Calculated properties

- TiTaSi2 (Pmc21): DFT-PBEsol formation energy -0.69 eV/atom
- Cd2F6Zn (P-3m1): hybrid DFT (HSE06) formation energy -2.20 eV/atom
- RuRhPt2Al4 (P4mm): DFT-PBEsol formation energy -0.94 eV/atom
- MgZn5CdS7 (Cm): hybrid DFT (HSE06) formation energy -1.02 eV/atom
- AlAs4Ga3InP (Cm): hybrid DFT (HSE06) formation energy -0.47 eV/atom
- As3Ga7NP3 (R3m): DFT (r2SCAN) formation energy -0.37 eV/atom
- Lu2CuAl3 (P3m1): rev-vdW-DF2 formation energy -0.43 eV/atom
- AgAuSc (I4mm): DFT-PBEsol formation energy -0.63 eV/atom
- FeLiO6Ti2 (R3): r2SCAN+rVV10 (remark: not the ground state) formation energy -2.81 eV/atom
- ScPt2Ag (I4/mmm): vdW-DF3-opt1 formation energy -0.83 eV/atom
- C4HfNb2Ta (Cmmm): MS0 formation energy -0.63 eV/atom
- MoP5Ta2Zr2 (P-6m2): DFT-PBEsol formation energy -1.03 eV/atom
- Hf2S2SeTe (P3m1): hybrid DFT (HSE06) (remark: doubtful: it includes the strain energy of another functional's geometry) formation energy -1.48 eV/atom
- At8Be3Zn (C2): rVV10 formation energy -0.47 eV/atom
- AlAu4Cu (Cmmm): hybrid DFT (HSE06) (remark: doubtful: it includes the strain energy of another functional's geometry) formation energy -0.22 eV/atom
- Ba2CdO6Te (R-3): SevenNet-0+D3(BJ) (machine-learned potential) formation energy -2.07 eV/atom
- GeZr (Fm-3m): DFT (r2SCAN) formation energy -0.86 eV/atom
- Ge2Ir3Pd3Si (P-6): PET-OMAD-S (machine-learned potential) formation energy -0.39 eV/atom
- F6Fr2GaNa (Fm-3m): DFT-PBEsol formation energy -2.78 eV/atom
- Ba3O5Si (I4/mcm): MACE-MPA-0 (machine-learned potential) formation energy -3.00 eV/atom
- C4Nb2TiW (P3m1): r2SCAN-L (remark: doubtful: it includes the strain energy of another functional's geometry) formation energy -0.25 eV/atom
- SSe7Sn3Ti (P3m1): HSE06+D3(BJ) formation energy -0.65 eV/atom
- ZnTlAsSe (R3m): PET-OMat-S (machine-learned potential) formation energy -0.23 eV/atom
- MoRu2Ti3 (Cmmm): PET-OMat-S (machine-learned potential) formation energy -0.52 eV/atom